crystal  space group  case  theory  calculated smallest direct gap [eV]
SnGeSi2O8  Pmmm  +2.4% uniaxial strain along [010]  HSE06@PBE  4.101